the reactant complex of the gas-phase ligand exchange RhCl(CO)2 + SiF4 → RhF(CO)2 + SiClF3, singlet
functional: ωB97X-D3(BJ)
Rh-Cl distance (bond that the reaction breaks): 2.29 Å
Rh-Cl Mayer bond order (bond that the reaction breaks): 0.72
Si-F distance (bond that the reaction breaks): 1.61 Å
Si-F Mayer bond order (bond that the reaction breaks): 0.96
Rh-F distance (bond that the reaction forms): 2.26 Å
Rh-F Mayer bond order (bond that the reaction forms): 0.12